DFT results

orthorhombic In$_3$Al$_2$As$_4$Sb(0 1 0) in Imm2, #44, 8.5 Å film
functional: PBEsol+D3
calculated band gap: 0.8 eV

BiSbTe$_2$Se, neutral tellurium antisite on the selenium site (next to 3 Sb) in a sheet, 20-atom cell
functional: DFT-PBEsol
remark: doubtful
ionisation energy: 5.1 eV

pyrochlore La$_2$Ir$_2$O$_7$, sulfur at the oxygen position (next to 4 La), 1 in 28
functional: r²SCAN+D3(BJ)
remark: doubtful: the cell isn't fully relaxed
density of states within about 0.4 eV of the Fermi energy: 0.410 states/eV per atom

Ti3Pt in Pm-3n
functional: rVV10
density of states within about 0.4 eV of the Fermi energy: 1.258 states/eV per atom

rhombohedral InSnBr$_3$ in R3c, #161
functional: DFT-PBEsol
a-axis lattice constant: 7.963 Å
c-axis length: 19.71 Å
density ρ: 4.355 g/cm³
average distance from each atom to its closest neighbor: 2.938 Å
minimum interatomic distance: 2.864 Å

Sr6IrRhC6P4N2 in Pm
functional: r²SCAN+rVV10
remark: doubtful: the gap is so narrow that the bands may be inverted
conduction-band effective mass: 1.67 m_e

rock-salt InP, palladium at the indium position, 1 in 16
functional: MACE-MPA-0 (machine-learned potential)
substitution energy: -0.3 eV

famatinite (Cu$_3$SbS$_4$), magnesium at the copper position (site 2 of 2), 1 in 12
functional: hybrid DFT (HSE06)
remark: doubtful: a missing or small moment may come from starting with too little spin, or none
density of states within about 0.4 eV of the Fermi energy: 0.183 states/eV per atom

tetragonal SrNiSiN in P4/nmm, #129
functional: SevenNet-0 (machine-learned potential)
remark: doubtful: it relaxed to a cell whose proportions differ from the given one's by over 8%
formation enthalpy: -0.7 eV atom⁻¹

orthorhombic Ni$_5$Ge(1 1 0) in Cmme, #67, 8.1 Å film
functional: HSEsol
remark: doubtful: it includes the strain energy of another functional's geometry
surface formation energy: 1.7 J/m2

Ag2AlF5 in Immm, (010) surface, 14.0 Å film
functional: SOGGA
electron affinity χ: 5.6 eV

monoclinic Ti in C2/m, #12, tantalum at a substitutional site (site 1 of 2), 1 in 36
functional: hybrid DFT (HSE06)
density of states within about 0.4 eV of the Fermi energy: 0.762 states/eV per atom